DFT results

Formula & Case & Method & Shortest bond from adsorbate C to surface Cu [Å] \\
\hline
CH$_{3}$/Cu(111), clean surface & coverage 1.14 × 10¹⁴ cm⁻², molecular state & rev-vdW-DF2 & 2.23 \\